Computed values

Pt4GeSi3 (Pmc21), neutral Si interstitial, 32-atom cell, chemical potentials of the pure elements
functional: PET-MAD-S 1.6 (machine-learned potential)
E_f: 3.24 eV

Nb3MoCN2 (I4mm), neutral Nb vacancy (5-fold site), 35-atom cell, from the pure elements
functional: r²SCAN
E_f: 2.44 eV

GaAl3PAs3 (R3m), neutral As vacancy defect (site 2 of 3), 32-atom cell, chemical potentials of the pure elements
functional: GGA-PBEsol
remark: doubtful: it includes the strain energy of another functional's geometry
E_f: 3.87 eV

TaMo3N4 (P-6m2), neutral Mo vacancy defect (site 2 of 2), 32-atom cell, chemical potentials of the pure elements
functional: GGA-PBEsol
E_f: 1.03 eV

Ti4CN3 (Pmmm), neutral C-on-N antisite (site 1 of 2), 32-atom cell, chemical potentials of the pure elements
functional: GGA-PBE
remark: doubtful: it includes the strain energy of another functional's geometry
E_f: 1.79 eV

half-Heusler ScNiSb, neutral Sc interstitial, 24-atom cell, chemical potentials of the pure elements
functional: PET-OMat-S (machine-learned potential)
E_f: 2.19 eV

alpha-Nb2C (Pnma), neutral C vacancy defect, C-rich environment, 24 atoms per supercell
functional: GGA-PBEsol
E_f: 3.04 eV

Mo2SSe3 (P3m1), neutral interstitial H atom, 24-atom cell, chemical potentials of the pure elements
functional: PBE+D3(BJ)
E_f: 0.94 eV

Ge3Si5 (R3m), neutral Si vacancy defect (site 5 of 5), Si-rich environment, 32 atoms per supercell
functional: GGA-PBE
remark: doubtful
E_f: 2.89 eV

HfTa2Si6 (C222), neutral Si vacancy defect (10-fold site), 36-atom cell, chemical potentials of the pure elements
functional: SCAN
remark: doubtful: it includes the strain energy of another functional's geometry
E_f: 2.67 eV

Zn2SSe (P3m1), neutral Zn vacancy defect (next to 1 S and 3 Se), 36-atom cell, chemical potentials of the pure elements
functional: PET-OMAD-S+D3(BJ) (machine-learned potential)
E_f: 3.21 eV

HfSnO4 (F-43m), neutral O vacancy defect, 24-atom cell, chemical potentials of the pure elements
functional: GGA-PBE
E_f: 3.59 eV

Sn2GeSi (R3m), neutral Sn-on-Ge antisite, 28-atom cell, chemical potentials of the pure elements
functional: MACE-MPA-0 (machine-learned potential)
E_f: 0.24 eV

SrAl4 (I4/mmm), neutral Sr vacancy defect, Al-rich environment, 45 atoms per supercell
functional: TPSS
remark: doubtful: it includes the strain energy of another functional's geometry
E_f: 1.92 eV

AlInO3 (R32), neutral In vacancy defect, 40-atom cell, chemical potentials of the pure elements
functional: revPBE
remark: doubtful: it includes the strain energy of another functional's geometry
E_f: 6.39 eV

Ga5AlP6 (Pm), neutral Ga interstitial, 24-atom cell, chemical potentials of the pure elements
functional: r²SCAN
remark: doubtful: it includes the strain energy of another functional's geometry
E_f: 4.40 eV

Ge3Si3N8 (P-6), neutral Si-on-Ge antisite, 28-atom cell, chemical potentials of the pure elements
functional: MS2
remark: doubtful: it includes the strain energy of another functional's geometry
E_f: -2.69 eV

Li6Cl5Br (P2/m), neutral Cl vacancy defect (site 2 of 3), 24-atom cell, chemical potentials of the pure elements
functional: DFT-LDA
E_f: 5.00 eV

Ga4Al4P5As3 (Cm), neutral H interstitial, 32-atom cell, from the pure elements
functional: GGA-PBE
remark: doubtful: it includes the strain energy of another functional's geometry
E_f: 2.10 eV

LiGeNbO5 (Pnma), neutral O vacancy defect (site 1 of 4), 32-atom cell, chemical potentials of the pure elements
functional: BLYP
remark: doubtful: it includes the strain energy of another functional's geometry
E_f: 2.84 eV

GaAl2As3 (C2/m), neutral As-on-Al antisite, 30-atom cell, chemical potentials of the pure elements
functional: GGA-PBEsol
E_f: 0.70 eV

Zn3SSe2 (P63mc), neutral S-on-Se antisite (site 1 of 2), 36-atom cell, chemical potentials of the pure elements
functional: GGA-PBE
E_f: -0.19 eV

MgZn5O6 (R3), neutral Zn vacancy defect (site 1 of 3), 24-atom cell, chemical potentials of the pure elements
functional: PW91
remark: doubtful: it includes the strain energy of another functional's geometry
E_f: 6.08 eV

Mg2TiGeO6 (R3), neutral Cu interstitial, 40-atom cell, from the pure elements
functional: DFT-LDA
remark: doubtful: it includes the strain energy of another functional's geometry
E_f: 3.85 eV